Q: What does r2SCAN+D3(BJ) give for Ca2HgO2Cl2 in C2/m (remark: doubtful: it includes the strain energy of another functional's geometry)?
A: The enthalpy of formation is -2.36 eV atom⁻¹.